{"formula": "V_P-H complex near the interface of Al2O3 on In-terminated InP(001)", "case": "2.0 Å into InP from interface 1 (cation-terminated top (001) face of InP, in contact with Al2O3)", "xc": "TASK", "remark": "one site in one model; includes a wider rearrangement of the stack; its depth differs with its charge; the same calculation in HSE06 missed its lab check", "thermodynamic charge transition level ε(0/-1) referenced to the InP valence band maximum [eV]": 1.37, "thermodynamic charge transition level ε(-1/-2) referenced to the InP valence band maximum [eV]": 1.64}